r²SCAN0 gives CsPbI2Cl (Pmn2_1) a calculated band gap E_g of 4.4 eV.

hybrid DFT (HSE06) gives a (010) film of FePd5 (about 11 Å thick, with Pt for the outermost Pd) a calculated band gap E_g of 0.0 eV.

AM05 gives the (010) surface of RbC (Pnma) (9.4 Å film) (remark: doubtful) a calculated band gap E_g of 3.3 eV.

hybrid DFT (HSE06) predicts that the (100) surface of V10Mo (C2/m) (10.6 Å film) has a calculated band gap E_g of 0.0 eV.

PBEsol+DMFT predicts that CoNi5 (P4/mmm) has a calculated band gap E_g of 0.0 eV.

DFT (PBEsol) predicts that a (10-10) film of ZrTiMn4 (about 12 Å thick) has a calculated band gap E_g of 0.0 eV.

r²SCAN+rVV10 predicts that the (100) surface of Pd2SeS3 (P2_1) (17.3 Å film) has a calculated band gap E_g of 0.2 eV.

hybrid DFT (HSE06) predicts that a (10-11) film of Pd7Ag2 (about 11 Å thick ({311} on the underlying cubic axes)) has a calculated band gap E_g of 0.0 eV.

N12-SX gives the (010) surface of Cd2Zn3Se2Te3 (Cm) (8.6 Å film) a calculated band gap E_g of 2.5 eV.

DFT (r2SCAN) predicts that the (010) surface of Mg8Au3Bi2 (Cmmm) (14.6 Å film) has a calculated band gap E_g of 0.0 eV.

evGW0@r²SCAN predicts that RbHS (P2_1/m) has a calculated band gap E_g of 5.9 eV.

hybrid DFT (HSE06) predicts that the (11-20) surface of BaCu2In (R-3m) (9.0 Å film) has a calculated band gap E_g of 0.0 eV.

DFT (LDA) gives the (100) surface of BaRhGe3 (I4mm) (9.0 Å film) a calculated band gap E_g of 0.0 eV.

r²SCAN+SOC gives NbV2 (P6_3/mmc) a calculated band gap E_g of 0.0 eV.

DFT (r2SCAN) gives HfTaCN (P3m1) a calculated band gap E_g of 0.0 eV.

hybrid DFT (HSE06) gives the (001) surface of Ba4PdAu (C2/c) (12.7 Å film) a calculated band gap E_g of 0.0 eV.

hybrid DFT (HSE06) gives BaCaZnN2 (I4mm) a calculated band gap E_g of 1.6 eV.

HSEsol gives W4Rh5Zn (P4/mmm) a calculated band gap E_g of 0.0 eV.

DFT (PBEsol) predicts that NiPS (Pca21) has a calculated band gap E_g of 0.0 eV.

HSE12 gives the (110) surface of LaCoPdP2 (P4/nmm) (6.2 Å film) a calculated band gap E_g of 0.0 eV.

DFT (r2SCAN) gives the (110) surface of V4CrMn3 (P4/mmm) (6.0 Å film) (remark: doubtful) a calculated band gap E_g of 0.0 eV.

DFT (r2SCAN) predicts that the (11-20) surface of PbTe (P6_3/mmc) (11.2 Å film) has a calculated band gap E_g of 0.2 eV. Measurements on bulk PbTe (cubic, Fm-3m) find a band gap of 0.31 eV (298 K).

DFT (PBEsol) gives CdSn2ZnTe4 (P-1) a calculated band gap E_g of 0.0 eV.

hybrid DFT (HSE06) predicts that the (10-10) surface of K2NbCl6 (P-3m1) (11.9 Å film) has a calculated band gap E_g of 0.0 eV.